| compound | space group | case | method | remark | result |
|---|---|---|---|---|---|
| Ge2CO6 | C2 | - | r2SCAN meta-GGA | - | directional harmonic mean hole mass ⟨1/mh*⟩⁻¹ 3.484 m_0; shear modulus (VRH average) 44.50 GPa; Young's modulus E in the Hill approximation 112.9 GPa; Poisson's ratio (Voigt–Reuss–Hill average) 0.269; longitudinal sound velocity vl (polycrystalline) 5.778 km s⁻¹ |
| monoclinic LiAgH₂O₂ | Pm | under 16 GPa | WC | - | calculated bandgap energy 0.00 eV |
| trigonal Ga₃InTeSe₃ | P3m1 | -0.75% biaxial strain parallel to (0001) | r2SCAN+rVV10 | - | min. optical phonon freq. at Γ (imag. as negative) 17.59 cm^-1 |
| rhombohedral GaTlZnO₄ | R3m | +2% uniaxial deformation along [112̄0], cell otherwise fixed | GGA-PBE | - | energy difference ΔE with respect to the unstrained lattice 2.990 meV atom⁻¹; axial stress under uniaxial loading (tensile positive) 3.674 GPa |
| SbInSe₂Te | - | ultrathin sheet, biaxially strained in plane by +2% | GLLB-SC | - | calculated minimum direct band gap 0.683 eV |
| InAlS3 | R-3 | - | SevenNet-0 (machine-learned potential) | - | ΔHf -0.76 eV per atom |
| rhombohedral GaIn₃O₆ | R32 | - | MACE-MPA-0 (machine-learned potential) | - | atomic volume 12.4 Å3/atom |
| trigonal Ge₃C | P3m1 | - | RPBE+D3 | - | atomic volume 18.1 Å3/atom |
| rhombohedral Al₂TeSe | R3m | - | PBE+D3(BJ) | - | calculated minimum direct band gap 1.315 eV |
| PbTiO3 | R3m | - | GGA-PBEsol | - | calculated minimum direct band gap 2.279 eV |
| Sb8Se3Te | P3m1 | -2.4% biaxial strain in the (0001) plane | GGA-PBE | doubtful | DOS near EF (about ±0.4 eV) 0.430 states/eV per atom |
| rhombohedral ZnCdSi₂S₆ | R3 | applied [112̄0]–[11̄00] shear of +3.38% | GLLB-SC | - | directional harmonic mean hole mass ⟨1/mh*⟩⁻¹ 0.587 m_0 |
| rhombohedral In₆TeO₁₂ | R3̄ | - | SCAN | doubtful | directional harmonic mean hole mass ⟨1/mh*⟩⁻¹ 2.068 m_0 |
| rhombohedral diantimony trisulfide | R3̄m | - | PET-OMat-S+D3(BJ) (machine-learned potential) | - | stiffness matrix element C44 20.98 GPa |
| monoclinic SnPSe₃ | P2₁/c | -3% uniaxial deformation along [100], cell otherwise fixed | PET-MAD-S 1.6 (machine-learned potential) | - | energy difference ΔE with respect to the unstrained lattice 4.087 meV atom⁻¹; axial stress under uniaxial loading (tensile positive) -1.671 GPa |
| orthorhombic Sn₈CuAu | C222 | applied [100]–[001] shear of +1.5% | r2SCAN meta-GGA | - | energy difference ΔE with respect to the unstrained lattice 0.497 meV atom⁻¹; τ 0.452 GPa |